Calculated properties

Within r2SCAN on r2SCAN+rVV10 geometries, an isolated TiO₂(101) slab of 6 cation layers cleaved from bulk anatase (I41/amd) (2x1 cell, bare film, Lu-doped at 2 Ti sites with 1 O vacancy, cell area 39 Å², dopants in the 2nd cation layer) (remark: not checked against measurements) is found to have a solution energy (taking up bixbyite Lu2O3 and giving off rutile TiO2) of 1.017 eV per Lu and a vacuum-level offset of the doped film minus that of the undoped film (dopant-side face relative to the opposite face) of -0.34 eV.